Simulation summary

Within r2SCAN meta-GGA, a (10-11) slab of RhSi in P6₃/mmc (another termination) (remark: perhaps lowered by a distortion) is found to have an E_surf of 1.53 J/m². A (11-1) slab of Cs₂CaSnI₆ in P2₁/c was studied in r2SCAN+rVV10, where its E_surf equals 0.25 J/m².